Al2GaPdRh2Hf3 (space group Amm2) by DFT (r2SCAN) -> principal component of the electric field gradient at the gallium site 5.26 ×10²¹ V/m², (V_xx − V_yy)/V_zz at the Ga site 0.51, magnitude of e²qQ/h at the Ga site 21.8 MHz, position of the highest-frequency peak in the gallium NQR spectrum 11.3 MHz, principal component of the electric field gradient at the aluminum site 1.40 ×10²¹ V/m², (V_xx − V_yy)/V_zz at the Al site 0.47
MnCuTe4 (space group P2/m) by r2SCAN+rVV10 -> principal component of the electric field gradient at the copper site 1.17 ×10²¹ V/m², (V_xx − V_yy)/V_zz at the Cu site 0.55, magnitude of e²qQ/h at the Cu site 6.24 MHz, position of the highest-frequency peak in the copper NQR spectrum 3.27 MHz, principal component of the electric field gradient at the manganese site 0.77 ×10²¹ V/m², (V_xx − V_yy)/V_zz at the Mn site 0.99
Fe5V4Ti (space group P4/mmm) by DFT (r2SCAN) -> principal component of the electric field gradient at the titanium site -0.14 ×10²¹ V/m², (V_xx − V_yy)/V_zz at the Ti site 0.00, magnitude of e²qQ/h at the Ti site 0.806 MHz, position of the highest-frequency peak in the titanium NQR spectrum 0.173 MHz
CoFrF6 (space group P-1) by r2SCAN+U -> principal component of the electric field gradient at the francium site -8.52 ×10²¹ V/m², (V_xx − V_yy)/V_zz at the Fr site 0.41, principal component of the electric field gradient at the cobalt site 18.5 ×10²¹ V/m², (V_xx − V_yy)/V_zz at the Co site 0.07, magnitude of e²qQ/h at the Co site 188 MHz, position of the highest-frequency peak in the cobalt NQR spectrum 40.3 MHz
Ce2ZrSe5 (space group Pnma) by DFT (r2SCAN) -> principal component of the electric field gradient at the zirconium site 4.75 ×10²¹ V/m², (V_xx − V_yy)/V_zz at the Zr site 0.95, magnitude of e²qQ/h at the Zr site 20.2 MHz, position of the highest-frequency peak in the zirconium NQR spectrum 5.39 MHz
Pd2La5As (space group I4/mcm) by DFT (r2SCAN) -> principal component of the electric field gradient at the arsenic site -2.81 ×10²¹ V/m², (V_xx − V_yy)/V_zz at the As site 0.00, magnitude of e²qQ/h at the As site 21.1 MHz, position of the highest-frequency peak in the arsenic NQR spectrum 10.6 MHz
Ti2PdIn (space group P4/mmm) by DFT (r2SCAN) -> principal component of the electric field gradient at the titanium site 1.57 ×10²¹ V/m², (V_xx − V_yy)/V_zz at the Ti site 0.62, magnitude of e²qQ/h at the Ti site 9.35 MHz, position of the highest-frequency peak in the titanium NQR spectrum 1.92 MHz, principal component of the electric field gradient at the palladium site -6.11 ×10²¹ V/m², (V_xx − V_yy)/V_zz at the Pd site 0.00
VCeBa3S6 (space group R-3c) by r2SCAN+rVV10 -> principal component of the electric field gradient at the barium site 5.84 ×10²¹ V/m², (V_xx − V_yy)/V_zz at the Ba site 0.48, magnitude of e²qQ/h at the Ba site 33.3 MHz, position of the highest-frequency peak in the barium NQR spectrum 17.3 MHz, principal component of the electric field gradient at the vanadium site 2.51 ×10²¹ V/m², (V_xx − V_yy)/V_zz at the V site 0.00